Simulation summary

Formula, System, Theory, Restoring force on the molybdenum atom at t = 13.99 fs [eV/Å], Restoring force on the molybdenum atom at t = 27.19 fs [eV/Å], Restoring force on the molybdenum atom at t = 42.59 fs [eV/Å], Restoring force on the molybdenum atom at t = 60.19 fs [eV/Å], Restoring force on the molybdenum atom at t = 79.99 fs [eV/Å], Restoring force on the molybdenum atom at t = 106.39 fs [eV/Å]
initially clean Mo(110) surface with H at a coverage of 4.8 × 10¹⁴ cm⁻², "recoil ejection of Mo from the surface, kick along the outward normal to the Mo atom, which has 10 Mo-Mo and 2 Mo-H bonds to the surface and lies 1.10 Å below the highest atom, 0.84 nm² cell at 0 K, one trajectory after a recoil of 8.122 eV", r²SCAN molecular dynamics, 2.84, 2.29, 2.55, 2.41, 2.05, 1.48